crystal	symmetry	system	method	remark	result
Pb2ZnSnTe4	R-3m	on the lattice of Pb2CdSnTe4	DFT-PBEsol	without LO-TO splitting	highest phonon wavenumber at q = 0 (without LO–TO splitting) 125 1/cm
Ti$_4$Pd$_3$PtGe$_4$	P$\bar{4}$3m, No. 215	-	rev-vdW-DF2	-	formation enthalpy -0.7 eV per atom
BaMgC$_4$	Cmmm, No. 65	-	DFT-PBEsol	-	lowest optical-branch frequency at the BZ center (negative for an imaginary mode) -244.7 1/cm; average high-frequency dielectric constant 3.657; isotropically averaged refractive index n(λ → ∞) 1.912
CaRu$_2$P$_2$	I4/mmm, No. 139	-	PET-OMat-S (machine-learned potential)	-	formation enthalpy -0.9 eV per atom
Ba2GaO4	I4/mmm	-	DFT-PBEsol	-	C$_{44}$ 38.21 GPa; Hill-averaged Poisson ratio 0.321; isotropic aggregate V$_P$ 4.828 km/s; v$_t$ (polycrystal) 2.477 km/s; Θ$_D$ (elastic) 335.3 K
Ba$_3$CaFe$_2$Se$_9$	P3m1, No. 156	-	DFT-r2SCAN	not the ground state	formation enthalpy -1.2 eV per atom
SiO2	C2	-2.4% biaxial strain in the (010) plane, other dimensions held	DFT-PBEsol	-	lowest optical-branch frequency at the BZ center (negative for an imaginary mode) 39.15 1/cm
Rh$_7$Al	Fm$\bar{3}$m, No. 225	-	DFT-r2SCAN	-	DOS near E$_F$ (about ±0.2 eV) 0.939 states/eV per atom